Task: estimate the result of a mean-field microkinetic model on rev-vdW-DF2 (worse than guessing on published processes) for the CoCl2/B2H6 thermal ALD process for Co on Co(0001) (doses: 10 Pa for 2 s then 100 Pa for 10 s, with 5 s purges) (remark: this model missed its lab check; growth may be false or begin too cold, as the functionals may put it too far downhill; saturation is unsure, as dense layers rebuild the surface; unlimited, CVD-like growth from an endless supply of gas; growth counts as unlimited only by its amount, and may be saturated).
Answer: net Co growth per cycle (300 °C) 40 atoms/nm²

Task: estimate the result of a mean-field microkinetic model on optB88-vdW//rev-vdW-DF2 (worse than guessing on published processes) for ABC-type thermal ALD of CoAl on Al/Co-terminated CoAl(110) (A = Co(Me-amd)2, B = AlCl3, C = H2) (doses: 10 Pa for 2 s then 100 Pa for 10 s then 100 Pa for 10 s, with 5 s purges, Me-amd: N,N'-dimethylacetamidinate) (remark: this model missed its lab check; the model has no sink for the precursor's carbon, so any that stays limits growth; self-limited growth, off the film's composition, with solid C favoured).
Answer: net Co growth per cycle (200 °C) 0.18 atoms/nm²

Q: What does a mean-field microkinetic model on RPBE//rev-vdW-DF2 (worse than guessing on published processes) give for thermal ALD of CoSi2 on Co/Si-terminated CoSi2(110) from CoH(PF3)4, then SiH2Cl2 (doses: 10 Pa for 2 s then 100 Pa for 10 s, with 5 s purges) (remark: this model missed its lab check; growth from the precursor alone may be false; some by-products' volatility is assumed; saturation is unsure, as dense layers rebuild the surface; no growth of CoSi2; that may be false, as this functional puts deposition too far uphill)?
A: The net Co growth per cycle (100 °C) is 0.00 atoms/nm², the net Si growth per cycle (100 °C) is 0.00 atoms/nm², the net Co growth per cycle (200 °C) is 0.00 atoms/nm², the net Si growth per cycle (200 °C) is 0.00 atoms/nm², the net Co growth per cycle (300 °C) is 0.00 atoms/nm² and the net Si growth per cycle (300 °C) is 0.00 atoms/nm².